1. filled skutterudite BaRu4P12: r2SCAN colour CIELAB (L*) 68, colour CIELAB (a*) -2, colour CIELAB (b*) -6, colour CIELAB (C*) 7
2. SrInAs in Pnma: r²SCAN+rVV10 colour CIELAB (L*) 71, colour CIELAB (a*) -2, colour CIELAB (b*) -2, colour CIELAB (C*) 2
3. Y2Rh5Zn2In in P4/mbm: r2SCAN colour CIELAB (L*) 78, colour CIELAB (a*) 2, colour CIELAB (b*) 8, colour CIELAB (C*) 8
4. Mg6In5Bi in Cmmm: r2SCAN colour CIELAB (L*) 91, colour CIELAB (a*) -1, colour CIELAB (b*) -1, colour CIELAB (C*) 2
5. Ag3Au8In2 in Cmmm: r2SCAN colour CIELAB (L*) 90, colour CIELAB (a*) -2, colour CIELAB (b*) 10, colour CIELAB (C*) 10
6. Mg2PtGa2 in C2/m: r2SCAN colour CIELAB (L*) 85, colour CIELAB (a*) -1, colour CIELAB (b*) 10, colour CIELAB (C*) 10
7. NbCoZn2 in F-43m: r2SCAN colour CIELAB (L*) 81, colour CIELAB (a*) -2, colour CIELAB (b*) 2, colour CIELAB (C*) 3
8. Sc2Ir5P2 in P4/mmm: r2SCAN colour CIELAB (L*) 80, colour CIELAB (a*) 0.00, colour CIELAB (b*) 3, colour CIELAB (C*) 3
9. Sc4HfIr5 in P4/mmm: r2SCAN colour CIELAB (L*) 75, colour CIELAB (a*) 6, colour CIELAB (b*) 15, colour CIELAB (C*) 16
10. PdAl5 in I4/mcm: r2SCAN colour CIELAB (L*) 85, colour CIELAB (a*) -1, colour CIELAB (b*) -2, colour CIELAB (C*) 2
11. Nb2WMn in P4/mmm: r2SCAN colour CIELAB (L*) 83, colour CIELAB (a*) 1, colour CIELAB (b*) 5, colour CIELAB (C*) 5
12. InTa3Se6 in P6_3/mcm: r²SCAN+rVV10 colour CIELAB (L*) 64, colour CIELAB (a*) -2, colour CIELAB (b*) -2, colour CIELAB (C*) 3